DFT results

compound & symmetry & case & method & remark & result \\
\hline
Cr₂Ta₂C₃ & C2/m, no. 12 & (001) surface plane, 9.7 Å thick & DFT-HSE06 & - & theoretical E_gap 0.00 eV \\
TiNiSi & P6̄2m, no. 189 & - & DFT-HSE06 & - & N(E) within ~0.4 eV of EF 0.372 states/eV per atom \\
AlSe (aluminum monoselenide) & - & sheet & revTPSS & - & E_vac − E_CBM 3.19 eV \\
Be2CdSe3 & Fdd2 & - & DFT-PBEsol & - & volume per atom 20.1 Å³ per atom \\
Sn3Ge3Si & Cm & - & DFT (LDA) & doubtful: it includes the strain energy of another functional's geometry & formation enthalpy 0.07 eV per atom \\
Hf₆CuAs₂ & P6̄2m, no. 189 & - & PET-OMat-S (machine-learned potential) & - & volume per atom 19.1 Å³ per atom \\
ordered Sr₀.₅Ca₀.₅N₂ & C2, no. 5 & Ba_Sr, 1-in-4 replacement & PBEsol+U & - & N(E) within ~0.4 eV of EF 0.447 states/eV per atom \\
Ti₂TaMn & P4/mmm, no. 123 & (110) surface plane, 12.6 Å thick & DFT-HSE06 & - & N(E) within ~0.2 eV of EF 0.649 states/eV per atom \\